Relaxed structures from a DFT study of interstitial O near the interface of Al2O3 on Ga-terminated GaAs(001)

They can include metastable forms and reference structures, such as a clean host or a free molecule. Learned potentials proposed many of the starting structures, and made any amorphous part.

A periodic cell (Al56As48Ga56H2O96), relaxed in r2SCAN:
258
Lattice="11.3358 0 0 0 11.3358 0 -0.0466 0.1965 31.2178" pbc="T T T"
Ga 8.559 8.81 0.002
Ga 8.066 2.692 0.236
O 1.695 4.127 0.157
Ga 2.734 9.016 0.165
Ga 0.048 5.133 0.277
Ga 5.787 5.531 0.342
Ga 0.095 11.212 0.319
O 2.312 7.3 0.494
Ga 5.171 0.566 0.576
Ga 2.785 2.898 1.018
As 7.061 7.285 1.491
As 9.701 4.031 1.569
As 1.129 6.834 1.727
As 9.86 9.992 1.714
As 4.094 10.094 1.813
As 1.279 1.313 1.941
As 6.93 1.44 1.912
As 4.312 4.438 1.958
Ga 8.422 5.754 2.934
Ga 5.597 8.523 3.038
Ga 11.25 8.549 3.085
Ga 11.146 2.801 3.171
Ga 8.431 11.302 3.194
Ga 5.65 2.963 3.338
Ga 2.69 5.713 3.265
Ga 2.729 0.035 3.363
As 9.859 7.072 4.472
As 4.157 7.186 4.547
As 9.773 1.431 4.623
As 1.285 4.212 4.587
As 7.112 4.403 4.58
As 1.303 9.895 4.625
As 6.973 9.903 4.554
As 4.194 1.485 4.66
Ga 8.429 8.485 5.936
Ga 2.728 2.861 6.045
Ga 8.426 2.915 6.017
Ga 11.249 5.692 5.971
Ga 5.594 5.758 5.953
Ga 2.762 8.543 6.027
Ga 5.614 11.366 6.013
Ga 11.235 11.353 6.001
As 1.316 1.426 7.427
As 7.011 1.482 7.405
As 4.181 4.324 7.371
As 9.848 4.303 7.42
As 1.329 7.118 7.396
As 7.005 7.128 7.403
As 9.824 9.925 7.376
As 4.176 9.97 7.417
Ga 5.577 2.898 8.809
Ga 11.248 2.872 8.824
Ga 2.775 5.731 8.8
Ga 8.415 5.705 8.825
Ga 11.259 8.549 8.819
Ga 5.599 8.56 8.821
Ga 2.755 11.366 8.843
Ga 8.442 11.38 8.785
As 9.838 1.442 10.232
As 4.179 1.465 10.217
As 1.353 4.303 10.172
As 6.997 4.295 10.245
As 9.825 7.142 10.215
As 4.167 7.161 10.23
As 7.032 9.988 10.198
As 1.342 9.955 10.263
Ga 2.738 2.888 11.59
Ga 11.29 5.733 11.573
Ga 5.597 5.763 11.64
Ga 8.423 8.578 11.634
Ga 5.628 11.39 11.618
Ga 8.394 2.831 11.651
Ga 2.768 8.555 11.71
Ga 11.275 11.4 11.676
As 9.884 4.285 12.932
As 4.135 4.32 12.96
As 6.983 1.429 13.116
As 1.367 1.51 13.062
As 1.319 7.096 13.068
As 6.972 7.232 13.06
As 4.249 10.005 13.06
As 9.863 9.95 13.066
Ga 8.481 5.742 14.245
Ga 2.883 0.147 14.438
Ga 5.482 2.928 14.405
Ga 11.268 2.963 14.446
Ga 2.772 5.674 14.458
Ga 11.302 8.57 14.507
Ga 8.424 11.291 14.511
Ga 5.536 8.584 14.622
As 6.983 4.428 15.568
As 9.864 1.473 15.799
As 9.827 7.029 15.817
As 1.58 9.956 15.77
As 3.991 7.16 15.91
As 4.115 1.634 15.984
As 1.346 4.298 15.953
As 7.08 9.939 16.098
Ga 8.228 2.894 16.877
Ga 0.225 0.186 16.961
Ga 5.622 5.798 17.051
Ga 5.82 0.403 17.218
Ga 0.165 5.982 17.308
Ga 8.212 8.007 17.346
Ga 2.379 2.718 17.597
Ga 2.647 8.584 17.683
O 6.996 1.79 17.871
O 6.669 7.142 17.939
O 0.902 7.685 17.882
H 5.049 4.717 18.041
O 1.289 1.236 18.169
O 8.718 3.712 18.428
O 11.168 10.408 18.412
O 4.331 8.416 18.612
O 4.787 11.252 18.679
Al 11.109 8.705 18.802
O 11.264 5.102 18.91
O 9.436 8.006 18.851
O 2.836 3.895 18.97
O 2.325 9.986 19.194
Al 7.551 2.443 19.489
Al 5.831 7.638 19.528
Al 1.122 11.295 19.543
Al 10.043 3.887 19.655
Al 4.036 9.771 19.76
Al 5.218 0.806 20.101
O 6.407 3.796 20.066
Al 4.399 4.063 20.054
Al 1.398 4.77 20.106
O 4.926 6.08 20.192
O 6.931 0.774 20.298
O 9.146 2.321 20.284
O 0.358 3.183 20.317
O 1.89 6.625 20.255
O 7.354 6.927 20.383
O 6.094 9.331 20.398
Al 8.895 7.698 20.577
O -0.007 8.613 20.576
O 4.361 2.249 20.675
O 10.908 11.295 20.748
O 9.073 4.932 20.834
Al 7.264 5.214 20.785
O 1.871 0.893 20.971
Al 3.475 6.723 21.011
O 3.851 8.471 21.129
O 8.752 9.377 21.104
O 3.085 4.674 21.232
Al 7.347 10.516 21.185
O 4.292 11.026 21.167
Al 9.753 1.143 21.333
Al 0.591 7.089 21.398
Al 0.918 2.223 21.637
O 0.337 5.303 21.64
Al 10.419 9.821 21.581
Al 3.392 1.203 21.814
O 9.913 7.142 22.034
O 8.582 0.257 22.203
Al 5.01 9.321 22.23
Al 10.018 5.27 22.382
O 6.802 5.246 22.5
O 10.79 1.868 22.586
O 2.2 2.742 22.78
O 6.473 10.362 22.82
O 3.558 6.582 22.876
Al 3 4.495 22.986
O 1.071 7.698 23.007
O 6.04 7.917 23.006
O 6.687 2.135 23.217
O 9.043 3.874 23.281
Al 5.416 6.222 23.279
O 10.783 9.706 23.307
O 4.005 0.844 23.434
Al 7.249 3.815 23.471
O 4.661 4.426 23.538
O 3.713 9.425 23.588
Al 7.68 0.383 23.741
Al 10.66 7.632 23.807
Al 2.67 7.925 23.776
Al 9.875 2.485 23.972
O 10.67 5.833 24.018
Al 7.114 8.927 24.067
Al 5.353 1.625 24.241
O 1.505 0.695 24.252
O 2.079 4.451 24.521
O 8.265 10.212 24.541
Al 0.396 10.676 24.476
Al 3.101 10.918 24.474
Al 1.579 2.573 24.593
O 8.804 7.823 24.647
O 8.795 1.423 24.797
O 11.199 3.1 24.921
O 5.321 6.321 25.036
O 6.814 4.238 25.113
O 1.78 9.719 25.069
O 6.448 0.549 25.184
Al 5.011 4.475 25.325
O 4.645 2.69 25.411
Al 10.912 4.806 25.396
O 2.358 7.193 25.465
O 11.035 8.171 25.546
Al 9.474 9.386 25.493
O 6.126 9.024 25.621
O 10.607 10.766 25.816
O 4.011 11.446 25.933
Al 2.29 5.456 25.984
Al 1.331 8.45 26.22
O 2.043 2.318 26.345
O 9.408 5.111 26.285
Al 5.922 7.373 26.283
Al 7.855 1.2 26.397
Al 9.041 7.053 26.426
Al 5.67 10.638 26.439
Al 3.755 1.79 26.603
O 3.808 4.876 26.619
Al 7.613 4.598 26.659
O 0.697 5.195 26.724
O 7.395 6.521 26.762
O 7.934 2.85 26.993
O 8.909 8.86 27.092
O 4.691 7.206 27.543
Al 10.518 11.136 27.533
O 6.825 0.184 27.552
O 9.198 0.881 27.709
Al 0.896 2.315 27.745
O 6.134 4.581 27.819
O 2.065 8.947 27.801
O 4.818 9.829 27.798
O 10.138 6.87 27.859
O 0.697 0.573 27.994
O 10.714 3.198 27.988
Al 10.429 5.132 28.139
O 4.383 1.971 28.163
Al 4.591 5.512 28.216
Al 3.75 8.464 28.241
Al 9.034 2.659 28.37
O 10.987 9.738 28.5
Al 9.778 8.421 28.648
O 8.703 4.54 28.782
Al 1.355 10.403 28.894
O 1.903 2.873 29.094
O 3.096 5.511 29.081
Al 7.41 0.287 29.264
Al 7.035 4.931 29.308
Al 4.491 10.608 29.308
O 2.911 11.401 29.271
Al 3.284 1.805 29.437
Al 1.804 4.591 29.636
O 0.15 5.27 29.614
O 5.705 6.065 29.747
O 8.141 1.935 29.811
O 3.86 9.028 29.931
O 8.192 10.23 29.902
O 5.749 11.498 30.12
O 9.429 7.822 30.24
H 10.78 0.941 30.401
O 1.189 10.115 30.697
O 6.934 4.289 30.956
O 3.856 2.027 31.091

A periodic cell (Al56As48Ga56H2O96, charge -1, net moment 1 μB), relaxed in r2SCAN:
258
Lattice="11.3358 0 0 0 11.3358 0 -0.0466 0.1965 31.2178" pbc="T T T"
Ga 8.634 8.697 0.146
Ga 2.655 8.889 0.204
Ga 8.101 2.691 0.266
Ga 0.134 11.25 0.306
Ga 5.697 5.429 0.355
Ga 5.264 0.488 0.483
Ga 2.95 3.041 0.878
O 0.302 6.379 1.153
As 9.698 4.197 1.346
As 7.02 7.258 1.434
As 9.935 10.024 1.735
As 4.114 10.108 1.724
As 1.371 1.464 1.785
As 1.56 7.394 1.806
As 6.954 1.422 1.901
As 4.415 4.417 2.104
Ga 8.463 5.759 2.878
Ga 11.227 3.008 2.957
Ga 5.641 8.636 3.003
Ga 8.503 0.043 3.191
Ga 2.793 0.145 3.247
Ga 2.853 5.884 3.241
Ga 0.036 8.671 3.217
Ga 5.782 2.946 3.409
As 9.882 7.143 4.424
As 9.891 1.593 4.501
As 1.342 4.377 4.458
As 7.042 9.978 4.532
As 4.232 1.535 4.647
As 7.196 4.473 4.601
As 4.28 7.302 4.584
As 1.391 10.091 4.657
Ga 11.29 5.78 5.915
Ga 8.489 8.554 5.91
Ga 5.66 0.089 5.999
Ga 11.284 0.188 5.984
Ga 2.76 2.99 5.956
Ga 8.528 2.979 5.989
Ga 5.674 5.828 5.973
Ga 2.823 8.656 6.02
As 4.223 4.397 7.348
As 9.883 10.027 7.332
As 1.381 1.566 7.402
As 7.078 1.551 7.37
As 9.925 4.38 7.402
As 1.375 7.201 7.356
As 7.081 7.21 7.404
As 4.241 10.046 7.429
Ga 2.796 0.124 8.814
Ga 8.488 0.107 8.765
Ga 5.625 2.96 8.774
Ga 11.303 2.956 8.826
Ga 2.812 5.805 8.774
Ga 8.474 5.768 8.809
Ga 5.654 8.618 8.824
Ga 11.303 8.633 8.782
As 4.23 1.534 10.206
As 9.886 1.502 10.214
As 1.402 4.381 10.179
As 7.042 4.356 10.219
As 4.209 7.217 10.218
As 9.88 7.212 10.199
As 1.386 10.031 10.232
As 7.082 10.052 10.199
Ga 5.659 0.106 11.617
Ga 2.776 2.94 11.587
Ga 8.425 2.878 11.631
Ga -0.018 5.791 11.577
Ga 5.631 5.805 11.621
Ga 8.463 8.623 11.629
Ga 11.308 0.113 11.659
Ga 2.797 8.612 11.685
As 9.914 4.324 12.937
As 4.172 4.365 12.964
As 7.02 1.478 13.113
As 1.396 1.551 13.062
As 1.352 7.153 13.064
As 7.006 7.265 13.055
As 9.902 9.994 13.067
As 4.275 10.05 13.06
Ga 8.504 5.769 14.253
Ga 2.901 0.177 14.445
Ga 5.497 2.947 14.406
Ga 2.78 5.704 14.446
Ga 11.293 2.994 14.453
Ga -0.017 8.594 14.511
Ga 8.439 11.316 14.504
Ga 5.569 8.621 14.604
As 6.999 4.447 15.577
As 9.882 1.494 15.806
As 9.849 7.046 15.836
As 1.592 9.981 15.785
As 4.017 7.189 15.885
As 4.124 1.66 16.002
As 1.38 4.315 15.972
As 7.106 9.951 16.104
Ga 8.221 2.889 16.883
Ga 0.218 0.184 16.988
Ga 5.614 5.804 17.042
Ga 5.81 0.389 17.205
Ga 0.169 5.962 17.326
Ga 8.207 8 17.361
Ga 2.372 2.708 17.631
Ga 2.652 8.555 17.655
O 6.989 1.775 17.882
O 0.917 7.663 17.911
H 5.013 4.752 18.042
O 6.66 7.13 17.967
O 1.265 1.226 18.224
O 11.155 10.383 18.429
O 8.698 3.686 18.458
O 4.303 8.366 18.646
O 4.781 11.209 18.674
Al 11.117 8.679 18.823
O 11.256 5.064 18.932
O 9.447 7.961 18.879
O 2.812 3.879 19.036
O 2.308 9.973 19.23
Al 7.539 2.422 19.492
Al 5.807 7.597 19.544
Al 1.103 11.273 19.569
Al 10.027 3.86 19.675
Al 4.007 9.727 19.777
Al 5.207 0.77 20.087
O 6.379 3.757 20.087
Al 4.36 4.033 20.121
Al 1.38 4.736 20.143
O 6.916 0.734 20.308
O 9.124 2.294 20.312
O 4.908 6.034 20.257
O 1.871 6.59 20.294
O 0.326 3.154 20.374
O 7.331 6.891 20.409
O 6.068 9.285 20.424
Al 8.877 7.657 20.581
O -0.006 8.591 20.606
O 4.345 2.206 20.696
Al 7.228 5.178 20.798
O 10.891 11.258 20.769
O 9.044 4.904 20.852
O 1.844 0.874 21.031
Al 3.446 6.68 21.062
O 8.728 9.338 21.113
O 3.824 8.428 21.162
Al 7.322 10.474 21.184
O 4.283 10.989 21.169
Al 9.738 1.108 21.346
O 3.051 4.645 21.313
Al 0.572 7.064 21.427
Al 10.393 9.784 21.593
Al 0.896 2.207 21.7
O 0.31 5.279 21.67
Al 3.394 1.137 21.806
O 9.888 7.119 22.047
O 8.566 0.213 22.21
Al 5 9.255 22.247
Al 9.987 5.24 22.386
O 6.768 5.182 22.518
O 10.764 1.798 22.629
O 6.46 10.309 22.829
O 2.121 2.77 22.87
O 3.517 6.544 22.942
O 6.028 7.852 23.009
Al 2.921 4.517 23.095
O 1.041 7.653 23.052
O 6.676 2.072 23.231
O 9.032 3.813 23.287
Al 5.384 6.162 23.293
O 10.741 9.669 23.33
O 3.97 0.807 23.443
Al 7.247 3.757 23.476
O 4.612 4.358 23.572
O 3.714 9.371 23.623
Al 7.657 0.32 23.735
Al 10.634 7.596 23.825
Al 2.624 7.882 23.869
Al 9.837 2.419 24.001
O 10.609 5.803 24.021
Al 7.129 8.842 24.059
Al 5.335 1.565 24.233
O 1.492 0.658 24.296
O 8.242 10.165 24.545
Al 0.373 10.647 24.475
Al 3.058 10.865 24.461
Al 1.538 2.586 24.638
O 1.996 4.462 24.666
O 8.762 7.788 24.655
O 8.746 1.365 24.832
O 11.144 3.039 24.967
O 5.329 6.254 25.044
O 1.741 9.638 25.021
O 6.836 4.167 25.123
O 6.41 0.456 25.188
Al 5.038 4.404 25.327
Al 10.895 4.768 25.367
O 4.686 2.597 25.461
Al 9.466 9.364 25.491
O 2.305 7.14 25.567
O 10.986 8.136 25.582
O 6.107 8.938 25.599
O 10.597 10.754 25.828
O 3.97 11.369 25.935
O 9.378 5.078 26.294
Al 2.25 5.438 26.303
Al 5.877 7.307 26.299
Al 1.297 8.433 26.263
Al 7.764 1.119 26.402
O 2.023 2.275 26.384
Al 5.623 10.495 26.359
Al 8.972 7.062 26.458
Al 3.707 1.72 26.577
O 3.843 4.753 26.564
Al 7.597 4.543 26.699
O 0.54 5.149 26.778
O 7.351 6.481 26.791
O 7.881 2.744 27.028
O 8.842 8.883 27.075
O 4.657 7.226 27.558
Al 10.511 11.069 27.557
O 6.642 11.472 27.599
O 6.035 4.52 27.743
O 9.036 0.648 27.792
Al 0.833 2.28 27.761
O 2.069 9.019 27.767
O 4.797 9.823 27.841
O 0.674 0.538 28.028
O 10.621 3.093 27.98
Al 10.359 5.118 28.023
O 9.945 6.882 27.955
Al 4.438 5.518 28.134
O 4.342 1.68 28.198
Al 8.963 2.624 28.422
O 2.646 5.632 28.41
Al 3.73 8.501 28.361
O 10.979 9.671 28.502
O 8.55 4.487 28.719
Al 9.614 8.517 28.723
Al 4.806 11.308 28.758
Al 1.403 10.348 28.911
O 1.87 2.892 29.061
Al 7.657 11.437 29.204
Al 6.839 4.776 29.276
O 3.001 11.312 29.296
Al 3.13 1.747 29.518
Al 1.708 4.709 29.55
O 0.005 5.238 29.547
O 5.378 5.778 29.739
O 8.396 9.846 29.702
O 8.228 1.82 29.865
O 3.533 8.428 30.049
O 5.981 11.436 30.075
H 10.756 0.913 30.368
O 9.644 7.678 30.387
O 1.176 10.118 30.694
O 6.868 4.211 30.929
O 3.985 2.014 31.015
Ga 10.524 6.106 30.992
O 2.31 4.609 31.12

A periodic cell (Al56As48Ga56H2O96, charge -1, net moment 1 μB), relaxed in r2SCAN:
258
Lattice="11.3358 0 0 0 11.3358 0 -0.0466 0.1965 31.2178" pbc="T T T"
Ga 8.619 8.701 0.139
O 1.84 4.162 0.211
Ga 2.744 8.982 0.199
Ga 8.148 2.697 0.264
Ga 0.14 11.22 0.332
Ga 5.759 5.437 0.368
Ga 5.282 0.541 0.537
O 2.32 7.271 0.506
Ga 2.863 2.904 0.96
As 9.782 4.215 1.397
As 7.045 7.227 1.49
As 1.055 6.754 1.663
As 9.903 10.006 1.736
As 4.128 10.114 1.792
As 1.335 1.334 1.903
As 6.993 1.431 1.921
As 4.364 4.384 2.027
Ga 8.456 5.689 2.924
Ga 11.184 2.91 3.017
Ga 0.012 8.509 3.041
Ga 5.599 8.539 3.028
Ga 2.696 5.719 3.196
Ga 8.466 11.315 3.214
Ga 2.749 0.043 3.348
Ga 5.716 2.929 3.372
As 9.874 7.086 4.437
As 9.84 1.503 4.548
As 1.301 4.229 4.548
As 4.167 7.181 4.524
As 6.996 9.902 4.548
As 7.145 4.403 4.608
As 1.324 9.906 4.615
As 4.213 1.478 4.665
Ga 11.26 5.704 5.93
Ga 5.615 5.777 5.941
Ga 8.454 8.481 5.919
Ga 11.261 0.06 5.957
Ga 2.737 2.88 6.016
Ga 8.48 2.916 6.003
Ga 2.788 8.552 6.005
Ga 5.633 11.361 6.008
As 9.847 9.951 7.344
As 1.337 1.442 7.419
As 7.042 1.487 7.389
As 4.196 4.336 7.357
As 9.88 4.316 7.417
As 1.345 7.124 7.375
As 7.028 7.135 7.407
As 4.196 9.968 7.419
Ga 5.596 2.906 8.784
Ga 11.274 2.886 8.816
Ga 2.786 5.739 8.783
Ga 8.443 5.716 8.817
Ga 5.624 8.565 8.817
Ga 11.274 8.565 8.789
Ga 2.775 11.379 8.828
Ga 8.464 11.384 8.77
As 4.199 1.476 10.212
As 9.855 1.452 10.226
As 1.372 4.316 10.177
As 7.015 4.302 10.235
As 4.18 7.167 10.226
As 9.847 7.159 10.213
As 7.052 9.998 10.199
As 1.357 9.965 10.252
Ga 8.408 2.84 11.641
Ga 2.757 2.896 11.584
Ga 11.307 5.749 11.566
Ga 5.611 5.767 11.629
Ga 8.442 8.587 11.628
Ga 5.645 11.403 11.61
Ga 2.779 8.564 11.697
Ga 11.289 11.407 11.665
As 9.897 4.297 12.929
As 4.149 4.328 12.964
As 6.996 1.439 13.119
As 1.379 1.518 13.06
As 1.331 7.107 13.072
As 6.985 7.239 13.055
As 4.26 10.017 13.055
As 9.877 9.96 13.069
Ga 8.491 5.749 14.242
Ga 2.892 0.154 14.436
Ga 5.493 2.935 14.406
Ga 11.278 2.97 14.442
Ga 2.781 5.682 14.456
Ga 11.311 8.577 14.509
Ga 8.435 11.301 14.511
Ga 5.547 8.592 14.61
As 6.992 4.436 15.574
As 9.872 1.483 15.807
As 9.83 7.036 15.826
As 1.586 9.966 15.779
As 4 7.17 15.907
As 4.119 1.643 15.99
As 1.353 4.306 15.96
As 7.085 9.946 16.101
Ga 8.227 2.896 16.883
Ga 0.228 0.191 16.971
Ga 5.624 5.804 17.049
Ga 5.816 0.402 17.221
Ga 0.163 5.98 17.317
Ga 8.209 8.015 17.349
Ga 2.379 2.722 17.604
Ga 2.646 8.583 17.676
O 6.993 1.789 17.878
O 0.902 7.683 17.899
H 5.044 4.734 18.045
O 6.667 7.148 17.952
O 1.287 1.24 18.188
O 8.705 3.711 18.443
O 11.164 10.409 18.422
O 4.319 8.408 18.626
O 4.779 11.247 18.683
Al 11.108 8.704 18.814
O 11.254 5.096 18.922
O 9.431 8.006 18.863
O 2.825 3.896 18.99
O 2.316 9.987 19.21
Al 7.54 2.442 19.494
Al 5.817 7.633 19.535
Al 1.114 11.294 19.555
Al 10.03 3.883 19.666
Al 4.024 9.764 19.77
Al 5.203 0.803 20.104
O 6.39 3.79 20.078
Al 4.38 4.061 20.075
Al 1.382 4.765 20.123
O 4.91 6.072 20.212
O 6.915 0.771 20.306
O 9.134 2.314 20.293
O 0.343 3.179 20.338
O 1.872 6.619 20.279
O 7.338 6.921 20.397
O 6.08 9.325 20.406
Al 8.877 7.698 20.581
O -0.014 8.613 20.59
O 4.345 2.244 20.688
O 9.052 4.923 20.845
Al 7.242 5.208 20.799
O 10.893 11.288 20.762
O 1.854 0.891 20.994
Al 3.458 6.718 21.032
O 3.836 8.465 21.143
O 8.736 9.377 21.112
Al 7.327 10.512 21.193
O 4.278 11.023 21.172
Al 9.737 1.135 21.343
O 3.066 4.668 21.258
Al 0.569 7.085 21.417
Al 10.403 9.814 21.591
Al 0.903 2.221 21.662
O 0.313 5.299 21.654
Al 3.381 1.193 21.824
O 9.891 7.142 22.038
O 8.56 0.257 22.212
Al 4.993 9.308 22.247
Al 9.991 5.266 22.387
O 6.781 5.234 22.516
O 10.771 1.855 22.602
O 2.176 2.746 22.809
O 6.452 10.354 22.826
O 3.533 6.578 22.898
Al 2.976 4.498 23.017
O 1.043 7.689 23.031
O 6.021 7.904 23.016
O 6.666 2.123 23.233
O 9.022 3.859 23.291
Al 5.392 6.209 23.298
O 10.759 9.702 23.321
O 3.988 0.834 23.443
Al 7.229 3.805 23.491
O 4.64 4.417 23.562
O 3.692 9.416 23.601
Al 7.651 0.378 23.747
Al 10.628 7.627 23.828
Al 2.641 7.92 23.805
Al 9.852 2.47 23.985
O 10.623 5.831 24.02
Al 7.102 8.908 24.081
O 1.491 0.692 24.27
Al 5.33 1.616 24.258
O 2.035 4.462 24.545
O 8.242 10.212 24.541
Al 0.384 10.675 24.479
Al 3.082 10.91 24.486
Al 1.555 2.58 24.619
O 8.775 7.828 24.657
O 8.776 1.405 24.814
O 11.168 3.1 24.932
O 6.81 4.221 25.136
O 5.301 6.306 25.051
O 1.755 9.705 25.073
O 6.421 0.537 25.199
O 4.622 2.678 25.425
Al 5.002 4.463 25.358
Al 10.873 4.808 25.39
O 2.33 7.192 25.49
Al 9.456 9.4 25.495
O 11.002 8.161 25.575
O 6.099 9.003 25.622
O 10.598 10.776 25.817
O 3.989 11.433 25.944
Al 2.246 5.458 26.027
Al 1.303 8.448 26.248
O 9.392 5.124 26.321
Al 5.887 7.357 26.301
Al 7.835 1.156 26.408
O 2.02 2.324 26.367
Al 5.646 10.606 26.447
Al 8.983 7.097 26.479
Al 3.73 1.779 26.618
O 3.769 4.857 26.612
Al 7.598 4.574 26.7
O 0.624 5.24 26.722
O 7.356 6.512 26.779
O 7.922 2.799 27.017
O 8.863 8.905 27.081
Al 10.549 11.129 27.536
O 6.853 11.421 27.543
O 4.667 7.189 27.561
O 9.168 0.796 27.771
Al 0.893 2.33 27.797
O 6.061 4.548 27.781
O 2.054 8.95 27.814
O 4.799 9.804 27.805
O 0.716 0.571 28.008
O 10.683 3.178 27.991
O 9.96 6.917 27.974
Al 10.385 5.156 28.085
O 4.382 1.951 28.167
Al 4.498 5.494 28.221
Al 3.725 8.442 28.271
Al 9.017 2.622 28.409
O 10.984 9.729 28.506
Al 9.629 8.555 28.739
O 8.614 4.504 28.758
Al 1.372 10.394 28.92
O 2.935 5.576 28.971
O 1.899 2.894 29.13
Al 7.585 11.44 29.208
Al 6.925 4.815 29.301
Al 4.536 10.58 29.337
O 2.948 11.388 29.295
Al 3.281 1.809 29.451
O 0.074 5.322 29.564
O 8.38 9.858 29.697
Al 1.73 4.649 29.753
O 5.597 5.942 29.763
O 8.211 1.818 29.857
O 3.869 9.007 29.95
O 5.923 11.322 30.127
H 10.801 0.894 30.385
O 9.694 7.718 30.422
O 1.205 10.093 30.707
O 6.89 4.189 30.943
O 3.972 1.994 31.058
Ga 10.734 6.214 31.084
